Calculated properties

According to r2SCAN, a neutral Au-on-Zn antisite in Mg3Au2Zn2 in Cmmm (28-atom cell) has an average outward movement of the atoms coordinating the defect site of 0.029 Å and a max. displacement of host atoms of 0.147 Å.